With r2SCAN+D3(BJ)-ATM, we obtain for thortveitite (Sc2Si2O7) in C2/m (+1.5% biaxial strain in the (100) plane) a strain-induced change in total energy of 4.238 meV per atom and an average in-plane stress (σ_xx + σ_yy)/2 (tensile > 0) of 3.945 GPa.

With r2SCAN meta-GGA, we obtain for TiW3 in P4/mmm (remark: without LO-TO splitting) a highest Γ-point phonon frequency of 305 cm⁻¹.

With DFT (PBEsol), we obtain for Sc3IrGa2Al3 in P-62m a lowest ω_opt(Γ) (< 0 if imaginary) of 122.1 cm⁻¹, a phonon-limited basal-plane resistivity at room temperature of 33.02 uOhm cm, a phonon-limited resistivity along the c axis at room temperature of 23.92 uOhm cm, an electron-phonon coupling constant λ of 0.225 and an electron MFP at room temperature of 9.471 nm.

Calculations on PS3Sn in R-3 (-1% axial strain in the [11-20] direction) with DD-r2SCANH yield a calculated lowest direct band-gap energy E_dir of 2.671 eV.

With r2SCAN meta-GGA, we obtain for AlCo4GaSn2 in Pmmm a V/N of 13.4 Å3/atom.

Calculations on wolframite-type scandium orthotantalate (uniaxial [010] strain of -3%, laterally clamped) with GW (G₀W₀@HSE06) yield a calculated lowest direct band-gap energy E_dir of 6.554 eV.

With SevenNet-0 (machine-learned potential), we obtain for Zr6Cr3NiIr2 in Cmmm a bulk modulus of 178 GPa.

Calculations on Mg2AlNbO6 in I4/m with DFT (PBEsol) yield a crystallographic density D_x of 4.275 g/cm³, an average nearest-neighbor distance of 1.947 Å, an a of 5.261 Å, a lattice constant c of 7.422 Å and an average distance from the Mg site to its 12 nearest neighbors of 2.652 Å.

With HISS, we obtain for Cd2HgMgTe4 in P-42m (P = 2 GPa) (remark: without LO-TO splitting) a highest Γ-point phonon frequency of 269 cm⁻¹.

Calculations on Ta3NbCo4Ge4 in P-43m with MACE-MPA-0+D3(BJ) (machine-learned potential) yield a V/N of 15.3 Å3/atom.

With r2SCAN meta-GGA, we obtain for K2LaTlI6 in R3 (remark: doubtful: two programs disagree under PBEsol) a calculated lowest direct band-gap energy E_dir of 3.327 eV.

With HSE06 hybrid DFT, we obtain for BeTe2Zn in P3m1 ((0001) biaxial strain, ε = -2.25%) a calculated lowest direct band-gap energy E_dir of 2.800 eV.

With DFT (PBEsol), we obtain for Rh2CdLi3 in Cmmm a V/N of 14.2 Å3/atom.

Calculations on AuCu2Mg in P4/mmm with DFT (PBEsol) yield a room-temperature resistivity of 4.1 uOhm cm.

With MACE-MPA-0 (machine-learned potential), we obtain for Mn3Pb in Fm-3m (remark: not the ground state; without LO-TO splitting) a highest Γ-point phonon frequency of 186 cm⁻¹.

Calculations on CaPtRuSi2 in I-4m2 with DFT (PBEsol) yield a lowest ω_opt(Γ) (< 0 if imaginary) of 144.9 cm⁻¹, a phonon-limited basal-plane resistivity at room temperature of 14.15 uOhm cm, a phonon-limited resistivity along the c axis at room temperature of 9.752 uOhm cm, an electron-phonon coupling constant λ of 0.209 and an electron MFP at room temperature of 13.86 nm.

Calculations on CoNiS2 in R-3m with PBEsol+DMFT yield a largest long-lived d-shell local moment in the paramagnetic state of 1.013 μ_B and a largest instantaneous d-shell moment m_inst of 1.253 μ_B.

Calculations on Al3Ir2La in P6/mmm with LAK yield a V/N of 18.4 Å3/atom.

Calculations on CoHfNiZr in Amm2 with HSE12s yield a lowest ω_opt(Γ) (< 0 if imaginary) of 96.79 cm⁻¹.

With HSE06 hybrid DFT, we obtain for CdS3Se2Zn4 in R3m a calculated bandgap energy of 1.83 eV.

Calculations on NaAg3Br3I in Cm with DFT (PBEsol) yield a bulk modulus of 16 GPa.

Calculations on SSe2Te2Zn5 in R3m with HSE06 hybrid DFT yield a calculated bandgap energy of 0.00 eV.

Calculations on CeCoIrO6 in P312 with r2SCAN meta-GGA yield a V/N of 11.9 Å3/atom.

Calculations on Co3Fe2Si in P-3m1 with SevenNet-l3i5 (machine-learned potential) yield a V/N of 11.0 Å3/atom.